IrTaSi (F-43m, no. 216) (-4.5% [111] uniaxial strain, lateral dimensions fixed) was studied in DFT-PBEsol, where its minimum optical phonon frequency ω_min at the Γ point (imaginary modes negative) equals 214.9 cm⁻¹.
ZnPb2Se2Te (P-3m1, no. 164) was studied in DFT (LDA), where its minimum optical phonon frequency ω_min at the Γ point (imaginary modes negative) equals -35.75 cm⁻¹.
Within PET-MAD-S 1.6 (machine-learned potential), In2Al5As5Bi2 (R3m, no. 160) is found to have a minimum optical phonon frequency ω_min at the Γ point (imaginary modes negative) of 21.77 cm⁻¹, a directionally averaged lattice thermal conductivity κL at 300 K of 11.16 W/m-K, a κ_lat ⊥ c at 300 K of 13.69 W/m-K, a lattice thermal conductivity parallel to c (300 K) of 6.106 W/m-K and an average lattice thermal conductivity of the isotopically pure crystal at 300 K of 11.17 W/m-K.
Ga3BP3Sb (Amm2, no. 38) was studied in PET-OMat-S (machine-learned potential), where its minimum optical phonon frequency ω_min at the Γ point (imaginary modes negative) equals 68.74 cm⁻¹.